DFT results

HgLa2O6Pd in P21/c, #14 | HSE06 | computed minimum direct energy gap: 2.41 eV | computed band gap with SOC: 2.39 eV
H2O8Sb2Sn in C2/m, #12 | HSE06 | computed minimum direct energy gap: 2.46 eV
Ac3GeLiTe3 in I4132, #214 | HSE06 | computed minimum direct energy gap: 0.63 eV
Al2BeO6Si in Pna21, #33 | HSE06 | computed minimum direct energy gap: 8.01 eV